Task: estimate the HSE06 (relaxed in HSE06) result for interstitial H in amorphous In-Ga-O with an In/Ga atomic ratio of 1/1 (E$_F$ at CBM, ½H$_2$ as reference state, 180-atom structure no. 5) (remark: a learned potential made the glass; not checked against measurements).
Answer: site-minimum formation energy, charge +1 -1.09 eV and E$_{form}$ at the most stable site (q = -1, hydride only for q = -1) 0.82 eV

Q: What does HSE06 hybrid DFT give for H interstitial in amorphous In-Ga-Zn-O (In:Ga:Zn = 10:1:1) (E$_F$ at CBM, ½H$_2$ as reference state, 177-atom structure no. 1) (remark: a learned potential made the glass; not checked against measurements)?
A: The site-minimum formation energy, charge +1 is -1.88 eV and the E$_{form}$ at the most stable site (q = -1, hydride only for q = -1) is 0.92 eV.

Q: What does DD-PBE0 give for H interstitial in amorphous In-Ga-Zn-O (In:Ga:Zn = 1:1:2) (E$_F$ at CBM, ½H$_2$ as reference state, 162-atom structure no. 1) (remark: a learned potential made the glass; not checked against measurements; includes a lasting rearrangement of the glass)?
A: The formation energy at the energetically preferred site for a hydroxyl beside a pair of trapped electrons, net charge -1 is -0.46 eV.

Q: What does HSE06 (relaxed in HSE06) give for H interstitial in amorphous InGaZnO$_4$ (E$_F$ at CBM, ½H$_2$ as reference state, 168-atom structure no. 3) (remark: a learned potential made the glass; not checked against measurements)?
A: The site-minimum formation energy, charge +1 is -1.33 eV and the E$_{form}$ at the most stable site (q = -1, hydride only for q = -1) is 0.46 eV.

Q: What does r2SCAN meta-GGA give for interstitial H in amorphous In-Ga-Zn oxide (In:Ga:Zn = 2:1:3) (162-atom sample no. 7, Fermi level at the conduction band minimum, against ½H2) (remark: a learned potential made the glass; not checked against measurements)?
A: The site-minimum formation energy, charge +1 is -1.20 eV and the E$_{form}$ at the most stable site (q = -1, hydride only for q = -1) is 0.78 eV.

Q: What does HISS give for interstitial H in amorphous In-Zn-O with an In/Zn atomic ratio of 1/1 (averaged over samples, E$_F$ at the CBM, relative to ½H$_2$) (remark: a learned potential made the glass; not checked against measurements)?
A: The site-minimum formation energy, charge +1 is -1.10 eV and the E$_{form}$ at the most stable site (q = -1, hydride only for q = -1) is 0.46 eV.

Task: estimate the r2SCAN meta-GGA result for interstitial H in amorphous In-Ga-Zn oxide (In:Ga:Zn = 1:3:6) (154-atom sample no. 5, Fermi level at the conduction band minimum, against ½H2) (remark: a learned potential made the glass; not checked against measurements).
Answer: site-minimum formation energy, charge +1 -0.95 eV and E$_{form}$ at the most stable site (q = -1, hydride only for q = -1) 0.82 eV

Task: estimate the HSE06 (relaxed in HSE06) result for V_O in a-In$_2$O$_3$ (E$_F$ at CBM, ½O$_2$ as reference state, 180-atom structure no. 5) (remark: a learned potential made the glass; not checked against measurements).
Answer: site-minimum formation energy, charge +2 0.88 eV and site-minimum formation energy, charge 0 2.29 eV

Q: What does HISS give for H interstitial in amorphous Ga$_2$O$_3$ (E$_F$ at CBM, ½H$_2$ as reference state, 180-atom structure no. 3) (remark: a learned potential made the glass; not checked against measurements; includes a lasting rearrangement of the glass)?
A: The formation energy at the energetically preferred site for a hydroxyl beside a pair of trapped electrons, net charge -1 is -0.27 eV.

Task: estimate the r2SCAN meta-GGA result for interstitial H in amorphous Ga-Zn oxide (Ga:Zn = 1:5) (150-atom sample no. 6, Fermi level at the conduction band minimum, against ½H2) (remark: a learned potential made the glass; not checked against measurements).
Answer: E$_{form}$ at the most stable site (q = -1, hydride only for q = -1) 0.86 eV

Task: estimate the r2SCAN meta-GGA result for oxygen vacancy in amorphous indium–gallium–zinc oxide (In:Ga:Zn atomic ratio 3:1:2) (E$_F$ at CBM, ½O$_2$ as reference state, 168-atom structure no. 6) (remark: a learned potential made the glass; not checked against measurements).
Answer: site-minimum formation energy, charge +2 1.60 eV

Q: What does HSE06 hybrid DFT give for H interstitial in amorphous In-Ga-Zn-O (In:Ga:Zn = 1:2:1) (E$_F$ at CBM, ½H$_2$ as reference state, 171-atom structure no. 3) (remark: a learned potential made the glass; not checked against measurements)?
A: The site-minimum formation energy, charge +1 is -0.80 eV and the E$_{form}$ at the most stable site (q = -1, hydride only for q = -1) is 0.69 eV.